Calculated properties

tetragonal (P42/nmc) Hf0.25Zr0.75O2 with Si on 6.25% of the cation sites, stress-free, one quasi-random Zr23Hf7Si2O64 cell by r2SCAN (remark: the same calculation in r2SCAN+rVV10 missed its lab check; the tetragonal cell is distorted, and is tetragonal only on average) => average clamped static dielectric constant 38.0, smallest principal component of the clamped static dielectric tensor 19.5, intermediate principal value of the clamped static dielectric tensor 44.2, maximum principal static dielectric constant, strain-clamped 50.4
monoclinic (P21/c) Hf0.5Zr0.5O2 with Al on 6.25% of the cation sites, Ti on 3.12% of the cation sites and compensating vacancies on 1.56% of the O sites, stress-free, one quasi-random Zr15Hf14Al2TiO63 cell by HSE06 => average clamped static dielectric constant 18.6, smallest principal component of the clamped static dielectric tensor 15.7, intermediate principal value of the clamped static dielectric tensor 19.0, maximum principal static dielectric constant, strain-clamped 20.9
monoclinic P21/c Hf$_{0.5}$Zr$_{0.5}$O$_2$ doped with 12.5% Ti on the cation sites, in-plane lattice fixed to the polar phase's (111) plane at +2% biaxial strain, most stable orientation of this phase, one Hf$_{14}$Zr$_{14}$Ti$_4$O$_{64}$ special quasirandom structure by PBEsol (remark: not checked against measurements) => average clamped static dielectric constant 23.7, strain-clamped static relative permittivity normal to the film, long axis at about 55° and twofold axis at about 55° to the normal, which lies in the obtuse angle 25.1, average ion-clamped dielectric constant ε$_∞$ 5.59, smallest principal component of the clamped static dielectric tensor 18.3, intermediate principal value of the clamped static dielectric tensor 26.3, maximum principal static dielectric constant, strain-clamped 26.7
polar orthorhombic Hf$_{0.5}$Zr$_{0.5}$O$_2$ (space group Pca2_1) with 3.12% of the cations replaced by Ga and 1.56% of the anions replaced by F, 0 GPa, Zr$_{16}$Hf$_{15}$GaO$_{63}$F quasirandom supercell, single configuration by r2SCAN+rVV10 => average clamped static dielectric constant 22.9, ε$_{11}$^S (static, a = long axis) 20.2, ε$_{22}$^S (static) 24.4, ε$_{33}$^S (static, polar axis c) 24.1
anatase-type TiO$_2$ doped with 1 Ti-site W and 2 O-site N per 16 formula units, most stable arrangement found, zero stress, space-group symmetry Pm, ideal anatase cell axes ordered a ≤ b, clamped single domain, 0 K by LDA (remark: the same calculation in r2SCAN+rVV10 missed its lab check) => average static permittivity ⟨ε$_s$⟩ 45.2, static dielectric constant along a 50.9, static dielectric constant along b 57.1, static relative permittivity along the c axis 27.4
anatase-type TiO$_2$ doped with 1 Ti-site Gd and 1 O-site F per 16 formula units, most stable arrangement found, zero stress, space-group symmetry Pm, ideal anatase cell axes ordered a ≤ b, clamped single domain, 0 K by r2SCAN+rVV10 with PBEsol's Born charges and ε∞ (remark: this method missed its lab check; functionals give different space groups; the cell is polar, so this may be a frozen ferroelectric's response) => average static permittivity ⟨ε$_s$⟩ 46.9, static dielectric constant along a 51.1, static dielectric constant along b 63.0, static relative permittivity along the c axis 26.5
anatase cell of 16 TiO$_2$ units with 1 Y and 1 V occupying Ti positions, lowest-energy configuration found, relaxed to zero stress, space group P1, parent anatase axes with a ≤ b, single domain at 0 K and constant strain by LDA (remark: the same calculation in r2SCAN+rVV10 missed its lab check; a very soft mode makes the permittivity uncertain along one axis; the cell is polar, so this may be a frozen ferroelectric's response) => average static permittivity ⟨ε$_s$⟩ 64.4, static dielectric constant along a 42.2, static dielectric constant along b 124, static relative permittivity along the c axis 27.5
tetragonal (P42/nmc) HfO$_2$:Gd,F with Gd at a cation-site fraction of 12.5% and F at an anion-site fraction of 6.25%, 0 GPa, Hf$_{28}$Gd$_4$O$_{60}$F$_4$ quasirandom supercell, single configuration by r2SCAN+rVV10 (remark: this method missed its lab check; the tetragonal cell is distorted, and is tetragonal only on average) => average clamped static dielectric constant 35.4, smallest principal component of the clamped static dielectric tensor 20.5, intermediate principal value of the clamped static dielectric tensor 34.5, maximum principal static dielectric constant, strain-clamped 51.4